Calculated properties

Compound, Symmetry, Case, Method, Result
Nb2S3Se, Pm, -, HSE06+D3(BJ), calculated band gap 0.00 eV
cubic Rb₄ClBr₃, "Pm3̄m, no. 221", -2.4% [110] uniaxial strain, DD-RSH-CAM, calculated smallest direct gap 7.859 eV